Task: estimate the PET-MAD-S 1.6 (machine-learned potential) result for the neutral point defect Cᵢ in Th₇Te₁₂ (P6̄) (38-atom cell, Te-rich growth conditions).
Answer: ΔEf -0.22 eV